Computed values

yttrium manganese carbide (Y10Mn13C18) in I-43m, #217 / r2SCAN meta-GGA / magnetic polarization J: 0.11 T / spin polarisation at the Fermi level: -6 %
lanthanum nickel silicide (La2NiSi) in R3m, #160 / r2SCAN meta-GGA / magnetic polarization J: 0.003 T / spin polarisation at the Fermi level: 36 %